First-principles data

Q: What does r2SCAN molecular dynamics give for one impact of a neutral 25 eV Ar atom on initially adsorbate-free p(2×2) asymmetric-dimer Si(100) slab with F added at an areal density of 13.5 nm⁻² (perpendicular impact on a slab at 0 K, lateral offsets of 0.72 Å from F lying 1.0 Å above the uppermost host atom and 1.81 Å from Si lying 0.2 Å below it, depth positive below that atom) (remark: one trajectory, not a mean)?
A: The substrate kinetic energy E_k at 279.9 fs is 9.15 eV and the substrate kinetic energy E_k at 321.3 fs is 6.76 eV.

Task: estimate the r2SCAN molecular dynamics result for one impact of a neutral 4 eV Xe atom on pristine Pt(111) (impact at 45° to the surface normal on a slab at 0 K, incoming line at perpendicular distances of 1.17 and 1.94 Å from two uppermost Pt atoms, depth positive below the highest host atom and negative above) (remark: one trajectory, not a mean).
Answer: substrate kinetic energy E_k at 401.3 fs 0.77 eV and substrate kinetic energy E_k at 443.3 fs 0.57 eV

Q: What does r2SCAN molecular dynamics give for one impact of a neutral 25 eV Cl atom on clean monoclinic HfO₂(1̄11) surface (incident along the normal, aimed at a point 0.1 Å from the highest Hf atom, on a line that passes 1.69 Å from O at the top and 0.10 Å from Hf 0.9 Å below the top, slab at 0 K, depths below the host's highest atom, negative above it) (remark: one trajectory, not a mean)?
A: The substrate kinetic energy E_k at 0.8 fs is 0.00 eV, the substrate kinetic energy E_k at 6.2 fs is 0.00 eV, the substrate kinetic energy E_k at 11.5 fs is 0.01 eV, the substrate kinetic energy E_k at 16.8 fs is 0.04 eV, the substrate kinetic energy E_k at 22.3 fs is 0.18 eV and the substrate kinetic energy E_k at 28.5 fs is 4.23 eV.

Q: What does r2SCAN molecular dynamics give for one impact of a neutral 15 eV He atom on pristine W(100) (incidence: normal, impact parameters: 0.81 Å (first-layer W) and 1.67 Å (W, 1.5 Å deep), slab temperature: 0 K, depth origin: topmost host atom, positive downward) (remark: one trajectory, not a mean)?
A: The substrate kinetic energy E_k at 14.1 fs is 0.43 eV, the substrate kinetic energy E_k at 16.8 fs is 0.45 eV, the substrate kinetic energy E_k at 22.5 fs is 0.48 eV, the substrate kinetic energy E_k at 28.5 fs is 0.75 eV, the substrate kinetic energy E_k at 31.1 fs is 0.72 eV and the substrate kinetic energy E_k at 36.1 fs is 0.65 eV.